Simulation summary

Task: estimate the ωB97X-D3(BJ) result for gaseous GaBr3(C2H4)⁺ (doublet, cation of: tribromo(ethylene)gallium).
Answer: distance from the Ga centre to the nearest ligand Br atom 2.221 Å, maximum Ga–Br distance (central atom to ligand) 2.353 Å, distance from the Ga centre to the nearest ligand C atom 2.377 Å, maximum Ga–C distance (central atom to ligand) 2.400 Å, θ_min(Br–Ga–Br) 76 degrees and maximum bond angle θ(Br-Ga-Br) 127 degrees